Calculated properties

amorphous SiO2 with 4.1 Si-CH3 per nm², reaction Ru(tmm)(CO)3 → Ru(tmm)(CO)2* + CO (Ru(tmm)(CO)3 = tricarbonyl(trimethylenemethane)ruthenium), 1.45 nm² cell, gas at 10 Pa; transition-state theory on HSE06-D3(BJ)//r²SCAN+rVV10 (remark: r2SCAN+rVV10 missed its lab check on sticking probabilities; may include the release of crowding strain; one patch of a glass that a learned potential made; the saddle may be that of another motion; the slab may have a lower form); k_B T² d ln k/dT for the reaction from the adsorbed state at 250 °C: 1.79 eV; log10 of the surface reaction rate constant relative to the adsorbed state, k in s⁻¹, T = 250 °C: -2.4; log10 of the rate constant of the reverse reaction in s⁻¹ at 250 °C: 9.3; log10 of the reactive sticking coefficient at 250 °C: -14.3
bare W(110), reaction Mo(CO)6 → Mo(CO)5* + CO* at a full inhibitor layer of hexanethiol (bound by HexSH → C6H13S* + ½ H2; 6.1 per nm²), less one molecule per cell,, 1.48 nm² cell, gas at 10 Pa; transition-state theory on rev-vdW-DF2//r²SCAN+rVV10 (remark: not checked against measurements; a lower path may exist; from a constrained structure, not a true saddle; the reference layer relaxed to a lower form; the top may be a constrained point on the way into the layer; with estimated vibrations); k_B T² d ln k/dT for the reaction from the adsorbed state at 250 °C: 3.36 eV; log10 of the surface reaction rate constant relative to the adsorbed state, k in s⁻¹, T = 250 °C: -22.0; log10 of the rate constant of the reverse reaction in s⁻¹ at 250 °C: -23.1; log10 of the reactive sticking coefficient at 250 °C: -35.5